crystal  space group  case  method  result
RuNiCuAl  P4mm  -  LAK  near-Fermi-level density of states (DOS, window half-width ≈ 0.2 eV) 0.934 states/eV per atom
tetragonal WP2  No. 139  cell parameters taken from WAs2  r2SCAN+D3(BJ)  near-Fermi-level density of states (DOS, window half-width ≈ 0.2 eV) 0.719 states/eV per atom; ⟨vF⟩ 5.090 10⁵ m/s
BaMg2Pb2  P4/nmm  +1.5% biaxial strain in the (001) plane  AM05  near-Fermi-level density of states (DOS, window half-width ≈ 0.2 eV) 0.296 states/eV per atom
monoclinic Sr2Ti2Ir4Ga  No. 12  -  optB88-vdW  near-Fermi-level density of states (DOS, window half-width ≈ 0.2 eV) 0.622 states/eV per atom